Calculated properties

rhombohedral TiZr₅C₃ (space group #146) was studied in DFT-r2SCAN, where its phonon-limited basal-plane resistivity at 300 K equals 33.15 μΩ cm, its phonon contribution to the c-axis resistivity at 300 K equals 58.60 μΩ cm, its electron-phonon coupling constant λ equals 0.219 and its electron MFP at 300 K equals 6.814 nm.
orthorhombic Ti₄N₃O (space group #65) (using the Zr₄N₃O cell parameters) was studied in PBEsol+DMFT, where its maximum PM-phase persistent d-shell moment equals 0.142 μB, its highest instantaneous on-site magnetic moment of the d electrons equals 1.456 μB and its quasi-particle mass in units of the bare band mass equals 1.311.
Al3B3P4As2 (space group P3m1) was studied in DFT-r2SCAN, where its bulk modulus B_0 equals 105 GPa.
monoclinic Ba₂MgInAu₄Zn₄ (space group #12) was studied in optPBE-vdW, where its DOS within ~0.4 eV of E_F equals 0.449 states/eV per atom.
tetragonal Rb₂ZnCl₄ (space group #139) was studied in DFT-r2SCAN, where its lowest q = 0 optical phonon frequency ν_opt (minus sign if imaginary) equals 57.63 cm⁻¹, its direction-averaged optical dielectric constant equals 2.754, its mean long-wavelength refractive index equals 1.660 and its n_e − n_o equals -0.039.
Within DFT-PBEsol, tetragonal PtAl (space group #129) is found to have a DOS within ~0.2 eV of E_F of 0.276 states/eV per atom, a Fermi velocity averaged over the Fermi surface of 9.876 10⁵ m/s, an isotropically averaged Drude plasma energy of 7.361 eV, a basal-plane Drude plasma energy ħω_p of 7.324 eV, a bare c-axis plasma frequency ω_p,c of 7.436 eV and a direction-averaged ρλ of 9.697 10⁻¹⁶ Ω m².
Within DFT-PBEsol, MoRh (space group Cmmm) (remark: doubtful: it relaxed to a cell whose proportions differ from the given one's by over 8%) is found to have a V/N of 14.3 A^3/atom.
monoclinic AuAlSSe (space group #6) was studied in r²SCAN+D3(BJ), where its average distance from the Au site to its 4 nearest neighbors equals 2.642 Å.
triclinic WAlS₃O (space group #2) was studied in DFT (LDA) (remark: doubtful: it includes the strain energy of another functional's geometry), where its mixing energy relative to WAlO₄ and WAlS₄ in the P21/c structure equals 204.3 meV atom⁻¹.
monoclinic Na₂ZrO₃ (space group #15) was studied in r²SCAN+D3(BJ) (remark: without LO-TO splitting), where its ω_max(Γ) equals 724 cm⁻¹.
Na3LiH4S4 (space group P1) was studied in DFT-HSE06, where its computed E_g^dir equals 4.441 eV.
Within rSCAN, hexagonal RbKNaAs (space group #186) is found to have a V/N of 34.3 A^3/atom.
Co3Al2Ge2 (space group Immm) was studied in CHGNet 0.3.0 (machine-learned potential), where its V/N equals 13.0 A^3/atom.
monoclinic ordered Cs₀.₅Rb₀.₅AlS₂ (space group #5) (under uniaxial strain of -3% in the [010] direction, other dimensions fixed) was studied in DFT-r2SCAN, where its strain energy equals 2.321 meV atom⁻¹ and its longitudinal stress in uniaxial tension (+) or compression (−) equals -0.857 GPa.
Within SevenNet-0 (machine-learned potential), B4AlSb3As2 (space group Imm2) is found to have a G_VRH of 37.10 GPa, a Young's modulus (Voigt–Reuss–Hill average) of 98.57 GPa, a ν_H of 0.329, an empirically estimated Vickers hardness of 5.602 GPa, an aggregate compressional wave velocity V_P of 5.219 km s⁻¹ and a v_t (polycrystal) of 2.637 km s⁻¹.
Within PET-OMAD-S (machine-learned potential), orthorhombic SnPb₃S₃Se (space group #47) (remark: without LO-TO splitting) is found to have an ω_max(Γ) of 193 cm⁻¹.
tetragonal Sr₂Zn (space group #140) was studied in DFT-PBEsol, where its resistivity–mean free path product in the basal plane equals 25.01 10⁻¹⁶ Ω m², its ρλ along the c-axis equals 23.46 10⁻¹⁶ Ω m², its ν_H equals 0.314, its aggregate compressional wave velocity V_P equals 2.954 km s⁻¹, its v_t (polycrystal) equals 1.539 km s⁻¹ and its θ_D from elastic constants equals 154.4 K.
Ta2Hf2MoP5 (space group P-6m2) was studied in DFT-HSE06, where its DOS within ~0.2 eV of E_F equals 0.468 states/eV per atom.
monoclinic RbSbO₂ (space group #15) was studied in DD-PBE0, where its computed E_g^dir equals 4.106 eV.
Within mBJ, cubic Ca₃HgF₈ (space group #221) is found to have an electron band mass of 1.19 mₑ.
trigonal GeSi₅ (space group #156) ((0001) plane strained biaxially by -1.5%) was studied in PET-OMAD-S (machine-learned potential), where its V/N equals 20.0 A^3/atom.
Within DFT-r2SCAN, tetragonal Cs₂MgPbSe₄ (space group #121) is found to have a lowest q = 0 optical phonon frequency ν_opt (minus sign if imaginary) of 45.47 cm⁻¹.
Within DFT-PBEsol, orthorhombic ordered Mg₀.₈Zn₀.₂S₀.₈Te₀.₂ (space group #44) is found to have an enthalpy of formation of -1.14 eV atom⁻¹.
Within DFT (LDA), hexagonal ZrTaB₄ (space group #191) (1/1 superlattice) is found to have a V/N of 9.3 A^3/atom.